Calculated properties

[r2SCAN meta-GGA] niobium tungsten sulfide (NbWS4) in P-6m2, neutral O interstitial defect (O_i), vs. pure elements, 24 atoms/cell (remark: doubtful: it includes the strain energy of another functional's geometry): defect formation energy = -0.02 eV
[DFT (PBEsol)] scandium indium nitride (ScInN2) in P3m1, neutral Sc vacancy defect (VSc) (site 2 of 3), vs. pure elements, 36 atoms/cell (remark: doubtful): defect formation energy = 9.02 eV
[DFT (PBEsol)] manganese chromium oxide (MnCr2O4) in I4_1md, neutral Mn antisite on the Cr site (MnCr), vs. pure elements, 28 atoms/cell: defect formation energy = 0.97 eV
[MACE-MPA-0 (machine-learned potential)] fcc Cu, neutral C interstitial defect (C_i), vs. pure elements, 27 atoms/cell: defect formation energy = 2.71 eV
[PBE+D3(BJ)] Zn2SSe in C222, neutral Se vacancy, under +0.75% of biaxial strain in the (110) plane ({100} on the underlying cubic axes), 32-atom cell, from the pure elements (remark: doubtful: it includes the strain energy of another functional's geometry): defect formation energy = 3.74 eV
[DFT (PBEsol)] GaInBAs3 in P3m1, neutral In vacancy defect (VIn), vs. pure elements, 24 atoms/cell: defect formation energy = 1.30 eV
[PET-OMAD-S (machine-learned potential)] Al2Cr2MoNbC2 in P3m1, neutral Mo vacancy defect (VMo), vs. pure elements, 32 atoms/cell: defect formation energy = 2.29 eV
[DFT (PBE)] RuNiAl3 intermetallic in I4mm, neutral Ru antisite on the Ni site (RuNi), vs. pure elements, 25 atoms/cell (remark: doubtful: it includes the strain energy of another functional's geometry): defect formation energy = -0.18 eV